First-principles data

DFT (PBEsol) gives the (10-10) Pd6GeSi2 surface [P-62m] (11.3 Å thick film) a density of states within about 0.2 eV of the Fermi energy of 0.258 states/eV per atom. DFT (PBEsol) predicts that tetragonal Ba-122 [I4/mmm] has a density of states within about 0.2 eV of the Fermi energy of 0.663 states/eV per atom. DFT (PBE) gives Sn2Au2CuAg [Immm] a density of states within about 0.2 eV of the Fermi energy of 0.360 states/eV per atom. vdW-DF-cx predicts that the (010) Si3CSn2 surface [Imm2] (5.9 Å thick film) has a density of states within about 0.2 eV of the Fermi energy of 0.743 states/eV per atom. DFT (PBEsol) predicts that the (100) NbGeSb surface [P4/nmm] (3.7 Å thick film) has a density of states within about 0.2 eV of the Fermi energy of 1.042 states/eV per atom. r2SCAN meta-GGA gives the (001) surface of fcc La [Fm-3m] (5.1 Å film) a density of states within about 0.2 eV of the Fermi energy of 2.380 states/eV per atom. DFT-LDA gives the (001) C49 titanium disilicide surface (7.2 Å thick film) (remark: doubtful) a density of states within about 0.2 eV of the Fermi energy of 0.463 states/eV per atom. LDA (VWN) gives WC-type niobium mononitride a density of states within about 0.2 eV of the Fermi energy of 0.121 states/eV per atom.